Computed values

Crystal & Symmetry & Theory & κ_L along the highest-κ_L direction (BTE, HSE06, 300 K) [W/(m·K)] \\
\hline
lithium aluminum selenide (LiAlSe2) & Pna2_1 & HSE06 & 9.52 \\